Formula & Symmetry & Theory & Remark & Result \\
\hline
Na$_3$Ca$_3$AsSb$_2$ & P$\bar{6}$2m & PET-OMat-S (machine-learned potential) & - & arithmetic mean of the Voigt and Reuss shear moduli 24.49 GPa; polycrystalline Young's modulus (Hill) 59.17 GPa; elastic modulus C$_{11}$ 64.15 GPa; elastic modulus C$_{12}$ 16.48 GPa; elastic modulus C$_{13}$ 17.96 GPa; elastic modulus C$_{33}$ 71.27 GPa \\
Pb$_2$Sn$_4$Te$_3$Se$_3$ & C2/m & PET-OMAD-S (machine-learned potential) & - & arithmetic mean of the Voigt and Reuss shear moduli 20.27 GPa; polycrystalline Young's modulus (Hill) 52.76 GPa; highest Γ-point phonon frequency of the simulation cell 131.6 cm-1; mixing energy relative to PbSn$_2$Te$_3$ and PbSn$_2$Se$_3$ in the Immm structure 11.55 meV per atom; Poisson's ratio ν$_H$ in the Hill approximation 0.301; polycrystalline longitudinal sound velocity 3.169 km/s \\
PtMnSe$_4$ & P2/m & rVV10 & not the ground state & arithmetic mean of the Voigt and Reuss shear moduli 23.17 GPa; polycrystalline Young's modulus (Hill) 59.30 GPa; largest on-site spin moment 2.965 μB; Poisson's ratio ν$_H$ in the Hill approximation 0.280 \\
CGe$_3$Si$_6$ & Imm2 & PET-OMAD-S (machine-learned potential) & - & arithmetic mean of the Voigt and Reuss shear moduli 53.58 GPa; polycrystalline Young's modulus (Hill) 134.7 GPa; Poisson's ratio ν$_H$ in the Hill approximation 0.257; Vickers hardness (empirical model) 8.091 GPa; polycrystalline longitudinal sound velocity 6.809 km/s; polycrystalline transverse sound velocity 3.893 km/s \\
Mn$_3$Si & Pm$\bar{3}$n & HSE06 hybrid DFT & doubtful & arithmetic mean of the Voigt and Reuss shear moduli 62.92 GPa; polycrystalline Young's modulus (Hill) 143.3 GPa; elastic modulus C$_{11}$ 189.4 GPa; elastic modulus C$_{12}$ 4.37 GPa; elastic modulus C$_{44}$ 48.39 GPa; Poisson's ratio ν$_H$ in the Hill approximation 0.139 \\
YSc$_4$GaN$_6$ & Pmmm & DFT (PBEsol) & - & arithmetic mean of the Voigt and Reuss shear moduli 135.9 GPa; polycrystalline Young's modulus (Hill) 333.1 GPa; Poisson's ratio ν$_H$ in the Hill approximation 0.226; polycrystalline longitudinal sound velocity 8.668 km/s; polycrystalline transverse sound velocity 5.160 km/s \\
SrGa$_2$Ge$_2$O$_8$ & P$\bar{3}$ & SevenNet-l3i5 (machine-learned potential) & - & arithmetic mean of the Voigt and Reuss shear moduli 29.73 GPa; polycrystalline Young's modulus (Hill) 79.23 GPa; elastic modulus C$_{11}$ 136.1 GPa; elastic modulus C$_{12}$ 72.71 GPa; elastic modulus C$_{13}$ 46.91 GPa; elastic modulus C$_{33}$ 113.0 GPa \\
Ra$_2$YPO$_6$ & Fm$\bar{3}$m & PET-MAD-S 1.6 (machine-learned potential) & - & arithmetic mean of the Voigt and Reuss shear moduli 80.39 GPa; polycrystalline Young's modulus (Hill) 201.2 GPa; Poisson's ratio ν$_H$ in the Hill approximation 0.251; polycrystalline longitudinal sound velocity 5.442 km/s; polycrystalline transverse sound velocity 3.137 km/s; Debye temperature from elastic wave velocities 434.7 K \\